r2SCAN with HSE06 band edges run on Mo3Ga/Ge(110) interface (remark: this method failed its lab check) finished: electron injection barrier = 0.53 eV, hole injection barrier = 0.13 eV
r2SCAN+rVV10 with HSE06 band edges run on NiSb2(010)/Mg3Nb6O11(11-20) (remark: this method failed a lab check: a barrier's change between two metals on one substrate) finished: electron injection barrier = 0.51 eV, hole injection barrier = 0.67 eV